Relaxed structures from a DFT study of Al(C2H5)Cl2 adsorbed on Al-terminated D023-ZrAl3(110)

They can include metastable forms and reference structures, such as a clean host or a free molecule. Learned potentials proposed many of the starting structures, and made any amorphous part.

A slab (Al67C2Cl2H5Zr18), relaxed in rev-vdW-DF2 with the first 48 atoms held:
94
Lattice="12.1265 0 0 -0.2084 12.1247 0 0 0 27.5" pbc="T T F"
Al 6.063 0 6
Al 0.993 1.01 6
Al 8.05 2.021 6
Al 2.979 3.031 6
Al 10.036 4.042 6
Al 4.966 5.052 6
Al -0.104 6.062 6
Al 6.952 7.073 6
Al 1.882 8.083 6
Al 8.938 9.094 6
Al 3.869 10.104 6
Al 10.925 11.114 6
Al 3.529 0.505 7.417
Zr 10.662 1.439 7.417
Zr 5.437 2.602 7.417
Al 0.444 3.537 7.417
Al 7.502 4.546 7.417
Zr 2.508 5.481 7.417
Zr 9.41 6.644 7.417
Al 4.416 7.579 7.417
Al 11.474 8.588 7.417
Zr 6.481 9.523 7.417
Zr 1.256 10.685 7.417
Al 8.389 11.62 7.417
Al 6.063 0 8.834
Al 0.993 1.01 8.834
Al 8.05 2.021 8.834
Al 2.979 3.031 8.834
Al 10.036 4.042 8.834
Al 4.966 5.052 8.834
Al -0.104 6.062 8.834
Al 6.952 7.073 8.834
Al 1.882 8.083 8.834
Al 8.938 9.094 8.834
Al 3.869 10.104 8.834
Al 10.925 11.114 8.834
Zr 3.451 0.581 10.25
Al 10.584 1.516 10.25
Al 5.515 2.525 10.25
Zr 0.522 3.46 10.25
Zr 7.423 4.623 10.25
Al 2.43 5.558 10.25
Al 9.488 6.567 10.25
Zr 4.495 7.502 10.25
Zr 11.396 8.665 10.25
Al 6.403 9.599 10.25
Al 1.334 10.608 10.25
Zr 8.467 11.543 10.25
Al 8.053 2.024 11.582
Al 10.034 4.041 11.586
Al 12.017 6.07 11.577
Al 1.888 8.086 11.562
Al 3.864 10.098 11.619
Al 5.854 12.121 11.572
Al 1.011 1.016 11.713
Al 2.982 3.032 11.686
Al 4.985 5.073 11.721
Al 6.933 7.062 11.723
Al 8.946 9.105 11.716
Al 10.914 11.1 11.712
Zr 5.458 2.598 13.038
Zr 2.494 5.497 13.044
Zr 9.407 6.628 13.044
Zr 6.468 9.538 13.046
Zr 10.664 1.437 13.054
Zr 1.257 10.661 13.092
Al 3.467 0.562 13.38
Al 0.528 3.452 13.443
Al 7.435 4.613 13.423
Al 4.451 7.554 13.421
Al 11.381 8.639 13.369
Al 8.437 11.566 13.382
Al 6.087 0.012 14.213
Al 8.064 2.025 14.235
Al 10.04 4.034 14.239
Al 12.007 6.043 14.222
Al 1.838 8.057 14.194
Al 3.904 10.134 14.381
Al 3.025 3.053 14.465
Al 4.975 5.077 14.541
Al 6.924 7.075 14.543
Al 8.933 9.102 14.529
Al 10.873 11.118 14.505
Al 0.962 0.998 14.63
Al 1.356 10.618 16.021
H 11.717 7.922 16.608
Cl 3.601 10.261 16.723
Cl 1.424 0.773 16.896
H 1.171 7.737 17.404
C 0.194 8.246 17.473
C 0.345 9.769 17.505
H 11.475 10.247 17.555
H 11.819 7.856 18.375
H 0.87 10.086 18.425

A slab (Al67C2Cl2H5Zr18), relaxed in rev-vdW-DF2 with the first 48 atoms held:
94
Lattice="12.1265 0 0 -0.2084 12.1247 0 0 0 27.5" pbc="T T F"
Al 6.063 0 6
Al 0.993 1.01 6
Al 8.05 2.021 6
Al 2.979 3.031 6
Al 10.036 4.042 6
Al 4.966 5.052 6
Al -0.104 6.062 6
Al 6.952 7.073 6
Al 1.882 8.083 6
Al 8.938 9.094 6
Al 3.869 10.104 6
Al 10.925 11.114 6
Al 3.529 0.505 7.417
Zr 10.662 1.439 7.417
Zr 5.437 2.602 7.417
Al 0.444 3.537 7.417
Al 7.502 4.546 7.417
Zr 2.508 5.481 7.417
Zr 9.41 6.644 7.417
Al 4.416 7.579 7.417
Al 11.474 8.588 7.417
Zr 6.481 9.523 7.417
Zr 1.256 10.685 7.417
Al 8.389 11.62 7.417
Al 6.063 0 8.834
Al 0.993 1.01 8.834
Al 8.05 2.021 8.834
Al 2.979 3.031 8.834
Al 10.036 4.042 8.834
Al 4.966 5.052 8.834
Al -0.104 6.062 8.834
Al 6.952 7.073 8.834
Al 1.882 8.083 8.834
Al 8.938 9.094 8.834
Al 3.869 10.104 8.834
Al 10.925 11.114 8.834
Zr 3.451 0.581 10.25
Al 10.584 1.516 10.25
Al 5.515 2.525 10.25
Zr 0.522 3.46 10.25
Zr 7.423 4.623 10.25
Al 2.43 5.558 10.25
Al 9.488 6.567 10.25
Zr 4.495 7.502 10.25
Zr 11.396 8.665 10.25
Al 6.403 9.599 10.25
Al 1.334 10.608 10.25
Zr 8.467 11.543 10.25
Al 8.053 2.024 11.582
Al 10.033 4.041 11.585
Al 12.018 6.069 11.585
Al 1.888 8.085 11.561
Al 3.864 10.099 11.617
Al 5.855 12.122 11.57
Al 1.011 1.019 11.714
Al 2.981 3.031 11.691
Al 4.984 5.073 11.722
Al 6.933 7.061 11.723
Al 8.945 9.105 11.714
Al 10.915 11.102 11.707
Zr 5.457 2.598 13.039
Zr 2.495 5.495 13.047
Zr 9.407 6.628 13.045
Zr 6.467 9.539 13.044
Zr 10.666 1.437 13.055
Zr 1.258 10.662 13.083
Al 3.467 0.562 13.384
Al 7.436 4.613 13.422
Al 4.453 7.553 13.423
Al 11.382 8.639 13.37
Al 8.438 11.567 13.383
Al 0.527 3.452 13.455
Al 6.088 0.014 14.21
Al 8.065 2.026 14.235
Al 10.04 4.034 14.239
Al 12.007 6.049 14.234
Al 1.839 8.055 14.193
Al 3.905 10.135 14.377
Al 3.02 3.047 14.475
Al 4.977 5.075 14.541
Al 6.924 7.075 14.543
Al 8.931 9.102 14.523
Al 10.877 11.117 14.493
Al 0.966 0.987 14.643
Al 1.373 10.565 16.005
Cl 3.627 10.297 16.713
Cl 1.346 0.672 16.926
H 0.531 8.427 17.098
H 11.45 9.694 17.235
C 0.404 9.493 17.367
C 0.812 9.724 18.826
H 1.874 9.487 18.991
H 0.661 10.772 19.127
H 0.226 9.098 19.518

A slab (Al67C2Cl2H5Zr18), relaxed in rev-vdW-DF2 with the first 48 atoms held:
94
Lattice="12.1265 0 0 -0.2084 12.1247 0 0 0 27.5" pbc="T T F"
Al 6.063 0 6
Al 0.993 1.01 6
Al 8.05 2.021 6
Al 2.979 3.031 6
Al 10.036 4.042 6
Al 4.966 5.052 6
Al -0.104 6.062 6
Al 6.952 7.073 6
Al 1.882 8.083 6
Al 8.938 9.094 6
Al 3.869 10.104 6
Al 10.925 11.114 6
Al 3.529 0.505 7.417
Zr 10.662 1.439 7.417
Zr 5.437 2.602 7.417
Al 0.444 3.537 7.417
Al 7.502 4.546 7.417
Zr 2.508 5.481 7.417
Zr 9.41 6.644 7.417
Al 4.416 7.579 7.417
Al 11.474 8.588 7.417
Zr 6.481 9.523 7.417
Zr 1.256 10.685 7.417
Al 8.389 11.62 7.417
Al 6.063 0 8.834
Al 0.993 1.01 8.834
Al 8.05 2.021 8.834
Al 2.979 3.031 8.834
Al 10.036 4.042 8.834
Al 4.966 5.052 8.834
Al -0.104 6.062 8.834
Al 6.952 7.073 8.834
Al 1.882 8.083 8.834
Al 8.938 9.094 8.834
Al 3.869 10.104 8.834
Al 10.925 11.114 8.834
Zr 3.451 0.581 10.25
Al 10.584 1.516 10.25
Al 5.515 2.525 10.25
Zr 0.522 3.46 10.25
Zr 7.423 4.623 10.25
Al 2.43 5.558 10.25
Al 9.488 6.567 10.25
Zr 4.495 7.502 10.25
Zr 11.396 8.665 10.25
Al 6.403 9.599 10.25
Al 1.334 10.608 10.25
Zr 8.467 11.543 10.25
Al 6.058 0.001 11.587
Al 8.052 2.023 11.586
Al 10.033 4.04 11.586
Al -0.104 6.069 11.589
Al 1.887 8.089 11.573
Al 3.863 10.098 11.568
Al 1.009 1.019 11.711
Al 2.983 3.037 11.684
Al 4.985 5.072 11.724
Al 6.931 7.052 11.723
Al 8.931 9.088 11.679
Al 10.917 11.1 11.707
Zr 5.46 2.597 13.04
Zr 2.497 5.506 13.046
Zr 9.414 6.62 13.039
Zr 6.454 9.534 13.039
Zr 10.665 1.439 13.055
Zr 1.255 10.682 13.111
Al 3.448 0.601 13.382
Al 0.519 3.475 13.424
Al 7.444 4.603 13.41
Al 4.466 7.531 13.426
Al 11.374 8.665 13.375
Al 8.447 11.55 13.403
Al 6.065 0.008 14.237
Al 8.064 2.014 14.241
Al 10.043 4.028 14.24
Al 12.012 6.061 14.24
Al 1.851 8.066 14.212
Al 3.882 10.136 14.209
Al 8.892 9.053 14.448
Al 3.021 3.071 14.458
Al 4.987 5.071 14.543
Al 6.931 7.055 14.543
Al 0.965 1.045 14.612
Al 10.873 11.153 14.591
Al 1.164 10.673 16.043
H 4.064 9.364 16.666
Cl 1.532 0.814 16.881
Cl 11.004 10.595 16.858
H 1.752 8.604 17.427
C 2.051 9.666 17.503
C 3.575 9.786 17.568
H 3.904 10.834 17.654
H 4.005 9.235 18.42
H 1.598 10.04 18.439

A slab (Al67C2Cl2H5Zr18), relaxed in rev-vdW-DF2 with the first 48 atoms held:
94
Lattice="12.1265 0 0 -0.2084 12.1247 0 0 0 27.5" pbc="T T F"
Al 6.063 0 6
Al 0.993 1.01 6
Al 8.05 2.021 6
Al 2.979 3.031 6
Al 10.036 4.042 6
Al 4.966 5.052 6
Al -0.104 6.062 6
Al 6.952 7.073 6
Al 1.882 8.083 6
Al 8.938 9.094 6
Al 3.869 10.104 6
Al 10.925 11.114 6
Al 3.529 0.505 7.417
Zr 10.662 1.439 7.417
Zr 5.437 2.602 7.417
Al 0.444 3.537 7.417
Al 7.502 4.546 7.417
Zr 2.508 5.481 7.417
Zr 9.41 6.644 7.417
Al 4.416 7.579 7.417
Al 11.474 8.588 7.417
Zr 6.481 9.523 7.417
Zr 1.256 10.685 7.417
Al 8.389 11.62 7.417
Al 6.063 0 8.834
Al 0.993 1.01 8.834
Al 8.05 2.021 8.834
Al 2.979 3.031 8.834
Al 10.036 4.042 8.834
Al 4.966 5.052 8.834
Al -0.104 6.062 8.834
Al 6.952 7.073 8.834
Al 1.882 8.083 8.834
Al 8.938 9.094 8.834
Al 3.869 10.104 8.834
Al 10.925 11.114 8.834
Zr 3.451 0.581 10.25
Al 10.584 1.516 10.25
Al 5.515 2.525 10.25
Zr 0.522 3.46 10.25
Zr 7.423 4.623 10.25
Al 2.43 5.558 10.25
Al 9.488 6.567 10.25
Zr 4.495 7.502 10.25
Zr 11.396 8.665 10.25
Al 6.403 9.599 10.25
Al 1.334 10.608 10.25
Zr 8.467 11.543 10.25
Al 6.069 0 11.589
Al 8.055 2.026 11.571
Al 10.031 4.036 11.571
Al -0.104 6.056 11.589
Al 1.885 8.085 11.586
Al 3.867 10.102 11.586
Al 1.002 1.025 11.708
Al 2.987 3.036 11.682
Al 4.987 5.072 11.723
Al 6.932 7.052 11.723
Al 8.934 9.086 11.682
Al 10.911 11.105 11.708
Zr 5.463 2.592 13.044
Zr 2.503 5.504 13.039
Zr 9.421 6.618 13.044
Zr 6.458 9.528 13.039
Zr 10.662 1.439 13.103
Zr 1.254 10.688 13.057
Al 3.468 0.578 13.417
Al 0.541 3.459 13.376
Al 7.451 4.596 13.432
Al 4.473 7.523 13.408
Al 11.4 8.648 13.416
Al 8.469 11.524 13.375
Al 8.038 1.992 14.21
Al 10.064 4.054 14.21
Al -0.095 6.062 14.24
Al 1.875 8.097 14.241
Al 3.855 10.111 14.241
Al 5.855 12.116 14.24
Al 3.02 3.073 14.453
Al 4.984 5.073 14.542
Al 6.932 7.055 14.542
Al 8.897 9.052 14.453
Al 1.033 0.98 14.602
Al 10.957 11.075 14.601
Al 10.696 1.403 16.035
Cl 0.829 1.545 16.873
Cl 10.386 11.263 16.871
H 8.599 2.252 17.185
H 9.851 3.487 17.203
C 9.675 2.41 17.403
C 9.975 2.086 18.87
H 9.762 1.031 19.099
H 11.034 2.263 19.113
H 9.372 2.701 19.557

A slab (Al67C2Cl2H5Zr18), relaxed in rev-vdW-DF2 with the first 48 atoms held:
94
Lattice="12.1265 0 0 -0.2084 12.1247 0 0 0 27.5" pbc="T T F"
Al 6.063 0 6
Al 0.993 1.01 6
Al 8.05 2.021 6
Al 2.979 3.031 6
Al 10.036 4.042 6
Al 4.966 5.052 6
Al -0.104 6.062 6
Al 6.952 7.073 6
Al 1.882 8.083 6
Al 8.938 9.094 6
Al 3.869 10.104 6
Al 10.925 11.114 6
Al 3.529 0.505 7.417
Zr 10.662 1.439 7.417
Zr 5.437 2.602 7.417
Al 0.444 3.537 7.417
Al 7.502 4.546 7.417
Zr 2.508 5.481 7.417
Zr 9.41 6.644 7.417
Al 4.416 7.579 7.417
Al 11.474 8.588 7.417
Zr 6.481 9.523 7.417
Zr 1.256 10.685 7.417
Al 8.389 11.62 7.417
Al 6.063 0 8.834
Al 0.993 1.01 8.834
Al 8.05 2.021 8.834
Al 2.979 3.031 8.834
Al 10.036 4.042 8.834
Al 4.966 5.052 8.834
Al -0.104 6.062 8.834
Al 6.952 7.073 8.834
Al 1.882 8.083 8.834
Al 8.938 9.094 8.834
Al 3.869 10.104 8.834
Al 10.925 11.114 8.834
Zr 3.451 0.581 10.25
Al 10.584 1.516 10.25
Al 5.515 2.525 10.25
Zr 0.522 3.46 10.25
Zr 7.423 4.623 10.25
Al 2.43 5.558 10.25
Al 9.488 6.567 10.25
Zr 4.495 7.502 10.25
Zr 11.396 8.665 10.25
Al 6.403 9.599 10.25
Al 1.334 10.608 10.25
Zr 8.467 11.543 10.25
Al 6.067 0.004 11.582
Al 8.049 2.019 11.585
Al 10.044 4.038 11.587
Al -0.103 6.069 11.567
Al 1.879 8.078 11.615
Al 3.867 10.102 11.565
Al 1.002 1.014 11.705
Al 2.967 3.023 11.705
Al 4.973 5.072 11.715
Al 6.951 7.073 11.694
Al 8.959 9.111 11.721
Al 10.913 11.093 11.722
Zr 10.646 1.436 13.043
Zr 9.422 6.631 13.049
Zr 6.478 9.542 13.038
Zr 1.275 10.67 13.04
Zr 5.434 2.608 13.054
Zr 2.483 5.483 13.091
Al 3.474 0.557 13.387
Al 0.492 3.446 13.362
Al 4.476 7.516 13.386
Al 11.447 8.624 13.426
Al 8.457 11.556 13.421
Al 7.415 4.628 13.457
Al 6.069 0.017 14.234
Al 8.042 2.025 14.239
Al 10.022 4.026 14.238
Al 11.992 6.019 14.203
Al 3.886 10.134 14.202
Al 1.917 8.128 14.373
Al 1 0.996 14.501
Al 2.985 2.99 14.487
Al 6.965 7.111 14.481
Al 8.962 9.106 14.541
Al 10.928 11.088 14.542
Al 4.945 5.023 14.653
Al 2.361 5.628 16.016
H 0.481 3.001 16.697
Cl 2.171 7.919 16.694
Cl 4.586 5.343 16.943
H 0.248 5.414 17.41
C 1.227 4.903 17.477
H 1.98 2.848 17.64
C 1.022 3.391 17.576
H 1.695 5.29 18.401
H 0.432 3.108 18.465
